DFT results

According to r2SCAN, ZrIrIn in Pnma, #62 has an average Bader charge of Zr of 1.66 e, an average Bader charge of Ir of -1.91 e and an average Bader charge of In of 0.25 e. According to r2SCAN, Ra₂PbTeO₆ in Fm3̄m, #225 has an average Bader charge of Ra of 1.64 e, an average Bader charge of Pb of 1.46 e, an average Bader charge of Te of 3.33 e and an average Bader charge of O of -1.35 e. According to r2SCAN, Ba₃AgSn₃ in C2/m, #12 has an average Bader charge of Ba of 1.23 e, an average Bader charge of Ag of -0.56 e and an average Bader charge of Sn of -1.04 e. According to r2SCAN+rVV10, AuSn3Te4 in R3m has an average Bader charge of Au of -0.23 e, an average Bader charge of Sn of 0.68 e and an average Bader charge of Te of -0.45 e. According to r2SCAN, Sr3Pd2Zn in Pnma has an average Bader charge of Sr of 1.25 e, an average Bader charge of Pd of -1.69 e and an average Bader charge of Zn of -0.39 e. According to r2SCAN, CaCu₃Al₂ in P6/mmm, #191 has an average Bader charge of Ca of 1.36 e, an average Bader charge of Cu of -1.20 e and an average Bader charge of Al of 1.12 e. According to r2SCAN+rVV10, TlU2Se6 in Immm has an average Bader charge of Tl of 0.63 e, an average Bader charge of U of 1.97 e and an average Bader charge of Se of -0.76 e. At the r2SCAN+rVV10 level, La2ThSe5 in Pnma shows an average Bader charge of La of 1.86 e, an average Bader charge of Th of 2.23 e and an average Bader charge of Se of -1.19 e.